First-principles data

one palladium atom incorporated on the aluminum sublattice of CoAl at 2.1 Å below the Al/Co-terminated (110) face was studied in rev-vdW-DF2 (remark: magnetic, but relaxed without spin), where its height of Pd above the clean surface's top atoms equals -2.09 Å, its displacement of Pd from the lattice site equals 0.03 Å, its distance from Pd to the nearest Co equals 2.46 Å, its distance from Pd to the nearest Al equals 2.81 Å, its Bader charge of Pd equals -0.68 e and its largest displacement of a host atom equals 0.12 Å.

the Pd_Ni substitutional defect 4.4 Å beneath the Ni-terminated (100) surface of δ-Ni2Si (unit cell with b < a < c) was studied in rev-vdW-DF2, where its height of Pd above the clean surface's top atoms equals -4.34 Å, its displacement of Pd from the lattice site equals 0.07 Å, its distance from Pd to the nearest Si equals 2.42 Å, its distance from Pd to the nearest Ni equals 2.60 Å, its Bader charge of Pd equals -0.52 e and its largest displacement of a host atom equals 0.21 Å.